Calculated properties

crystal & symmetry & system & functional & remark & surface energy per unit area [J/m²] \\
\hline
Sn2Ge3S2Se3 (010) surface & Cm, No. 8 & 5.9 Å film & DFT-HSE06 & doubtful: it includes the strain energy of another functional's geometry & 0.24 \\
CsMo3S3 (0001) surface & P6_3/m, No. 176 & 11.0 Å film & DFT (LDA) & doubtful: it includes the strain energy of another functional's geometry & 1.08 \\
Ti3Pd3Ge2Si & P-62m & (10-10) surface, 22.6 Å film & DFT (LDA) & doubtful: it includes the strain energy of another functional's geometry & 2.33 \\
TiRu3Al2 & P4/mmm & (110) surface, 8.5 Å film & r2SCAN+D3(BJ) & doubtful: it includes the strain energy of another functional's geometry & 2.97 \\
PdNi2 (10-10) surface & P-3m1, No. 164 & 6.7 Å film & vdW-DF2 & doubtful: it includes the strain energy of another functional's geometry & 1.17 \\
AgBiSF2 & Cmcm & (110) surface, 11.0 Å film & SevenNet-l3i5 (machine-learned potential) & doubtful: the cells may differ in a second way, such as a distortion that only some of them made, so their differences needn't come from the stated change & 0.21 \\
Co2Pt2NiAl & P4mm & (110) surface, 5.7 Å film & DFT-PBEsol & - & 2.40 \\
Cs2SrSn2Se4 (010) surface & C2/m, No. 12 & 4.2 Å film & DFT-r2SCAN & doubtful: the cells may differ in a second way, such as a distortion that only some of them made, so their differences needn't come from the stated change & 0.25 \\